formula & case & method & remark & isotropic component of the ¹⁷O hyperfine tensor [MHz] & ¹⁷O HFC tensor principal value of least magnitude [MHz] & principal ¹⁷O hyperfine coupling constant of intermediate magnitude [MHz] & largest-magnitude ¹⁷O A-tensor principal component [MHz] \\
\hline
amorphous Ga-Zn oxide (Ga:Zn = 1:1) & O atom (neighbours Ga at 1.85 Å (which has 4 O), Zn at 1.98 Å (4 O), Zn at 2.00 Å (3 O), Zn at 2.27 Å (5 O); 5.92 Å from the defect) at an O vacancy holding one H (charge 0; as H on metal; the missing O was bonded to 2 Ga and 1 Zn; nearest metals Ga at 1.9 Å, Ga at 2.0 Å, Zn at 3.4 Å, Ga at 3.7 Å and Ga at 3.7 Å) & LAK on r2SCAN geometries & not checked against measurements; a learned potential made the glass; this form is never the stable one in HSE06 & -50.4 & -42.5 & -42.8 & -66.1 \\
amorphous Ga-Zn mixed oxide with a molar Ga-to-Zn ratio of 2:1 & O atom (neighbours Ga at 1.86 Å (which has 4 O), Ga at 1.90 Å (4 O), Ga at 1.92 Å (2 O); 2.77 Å from the defect) at an O vacancy holding one H (charge 0; as H on metal; the missing O was bonded to 2 Ga and 1 Zn; nearest metals Zn at 1.7 Å, Ga at 2.1 Å, Ga at 2.5 Å, Ga at 3.0 Å and Ga at 3.2 Å) & HSE06 on r2SCAN geometries & not checked against measurements; a learned potential made the glass; it may ionize in a larger cell; this form is never the stable one in HSE06 & -63.2 & -54.5 & -54.6 & -80.6 \\
amorphous Ga-Zn mixed oxide with a molar Ga-to-Zn ratio of 5:1 & O atom (neighbours Ga at 1.81 Å (which has 4 O), Ga at 1.85 Å (5 O), Zn at 1.95 Å (4 O); 3.09 Å from the defect) at an O vacancy holding one H (charge 0; as H on metal; the missing O was bonded to 2 Ga and 2 Zn; nearest metals Zn at 1.8 Å, Ga at 1.9 Å, Ga at 2.0 Å, Zn at 2.2 Å and Ga at 3.3 Å) & LAK on r2SCAN geometries & not checked against measurements; a learned potential made the glass; it may ionize in a larger cell; this form is never the stable one in HSE06 & -67.4 & -56.8 & -57.3 & -88.2 \\
amorphous InGaZnO_x (In/Ga/Zn molar ratio 10/1/1) & O atom (neighbours In at 2.16 Å (which has 5 O), In at 2.30 Å (6 O), In at 2.30 Å (4 O), In at 2.40 Å (5 O), In at 2.48 Å (5 O); 2.68 Å from the defect) at an O vacancy holding one H (charge 0; as H on metal; the missing O was bonded to 2 In and 1 Ga; nearest metals Ga at 2.1 Å, In at 2.4 Å, In at 2.8 Å, In at 3.2 Å and In at 3.5 Å) & LAK on r2SCAN geometries & not checked against measurements; a learned potential made the glass; it may ionize in a larger cell; this form is never the stable one in HSE06 & -54.2 & -45.7 & -46.1 & -70.8 \\